First-principles data

Compound & Case & Method & Remark & Result \\
\hline
an O vacancy holding one H in amorphous In-Hf oxide (In:Hf = 5:1) & Fermi level at the conduction band minimum, against ½O2 and ½H2 & r2SCAN & a learned potential made the glass; not checked against measurements; some of its traps are shallow in r2SCAN, and may ionise in a larger cell & formation energy standard deviation among defect sites, charge -1 0.75 eV \\
Cl-doped amorphous Ga-Zn-O (one Cl_O, Ga:Zn = 2:1) & n-type limit (E$_{F}$ at the CBM), references ½Cl$_{2}$ and ½O$_{2}$ & HSE06 & a learned potential made the glass; not checked against measurements; some of its traps are shallow in r2SCAN, and may ionise in a larger cell & formation energy standard deviation among defect sites, charge -1 0.47 eV \\
H_i defect in amorphous In-Si-Zn oxide, cation ratio In:Si:Zn = 3:1:2 & E$_{F}$ at the CBM, referenced to ½H$_{2}$ & HISS & a learned potential made the glass; not checked against measurements & formation energy standard deviation among defect sites, charge +1 0.32 eV; standard deviation of the formation energy over sites in charge state -1 (only hydride configurations counted for charge -1) 0.47 eV \\